Computed values

Formula, Symmetry, Theory, Result
Na2SO4, Cmcm, PBE, calculated lowest direct bandgap 5.14 eV
Na5Ni6As6, Cmm2, r²SCAN, calculated bandgap energy 0.00 eV
LaTa4B4, Immm, PBE, volume per atom 13.8 Å³/atom
MgPd3HgIn, P4mm, r²SCAN, magnetic moment 0.00 μ_B/atom